{"formula": "bare W(110) slab", "case": "surface W atom (bonded to 10 W, and to Cl of the adsorbate; level with the adsorbate-free surface's top heavy atom; one of 4 alike) beside reacted AlCl3 (split into AlCl (on W) and 2 × Cl (on W)), areal coverage of 0.88 per square nanometer", "xc": "PBEsol ΔSCF on r2SCAN+rVV10 geometries", "remark": "its lab check passed, but had no case like this; other products may be lower", "W 4f7/2 core-level binding energy (CLBE, Fermi-level reference, aligned to one measured peak) [eV]": 31.26, "tungsten 4f7/2 core-electron binding energy shift (ΔCEBE) from the same level in the substrate [eV]": -0.13}
{"formula": "amorphous HfO2 between W(110) electrodes", "case": "W atom (bonded to 1 O at 2.12 Å and 10 W at 2.61 to 3.29 Å; in the electrode's outer plane) in a stack", "xc": "r2SCAN ΔSCF", "remark": "atoms' shifts narrowly missed their lab check; one small model of the interface; the stack has a lower, rebuilt form", "W 4f7/2 core-electron binding energy (CEBE) from the Fermi level, with one-line calibration to experiment [eV]": 31.23, "W 4f core-level shift (CLS) with respect to the mean line inside the electrode [eV]": 0.14}